Formula & System & Theory & Remark & Result \\
\hline
thermal ALD of CoSi2 on Co/Si-terminated CoSi2(110) from Co(Me-amd)2, then SiHCl3, then H2 & doses: 10 Pa for 2 s then 100 Pa for 10 s then 100 Pa for 10 s, with 5 s purges, Me-amd: N,N'-dimethylacetamidinate & a mean-field microkinetic model on r²SCAN+rVV10//rev-vdW-DF2 (worse than guessing on published processes) & this model missed its lab check; the model has no sink for the precursor's carbon, so any that stays limits growth; the precursor may be bound too weakly, as this method favours another spin; no growth of CoSi2, with solid Si3N4 favoured; that may be false, as this functional puts deposition too far uphill & net Co atom uptake per ALD cycle at 100 °C 0.00 atoms/nm²; net Si atom uptake per ALD cycle at 100 °C -0.0070 atoms/nm²; net Co atom uptake per ALD cycle at 200 °C 0.062 atoms/nm²; net Si atom uptake per ALD cycle at 200 °C 0.063 atoms/nm² \\
CoH(PF3)4/O3 thermal ALD process for Co on Co(0001) & doses: 10 Pa for 2 s then 100 Pa for 10 s, with 5 s purges & a mean-field microkinetic model on rev-vdW-DF2 (worse than guessing on published processes) & this model missed its lab check; may miss an oxide, with no Hubbard U; unlimited, CVD-like growth from an endless supply of gas, with solid Co3O4 favoured; not yet steady & net Co atom uptake per ALD cycle at 200 °C 0.38 atoms/nm² \\